Calculated properties

AgBaGdTe₃ (Cmcm) / DFT-PBE / formation energy: -1.29 eV atom⁻¹